Computed values

[PET-OMat-S (machine-learned potential)] SnNi₂Sb (P-6m2): cell volume per atom = 17.4 Å³/atom
[PBEsol] MgCa₂Se₃ (P-3m1): conduction-band effective mass = 0.40 m₀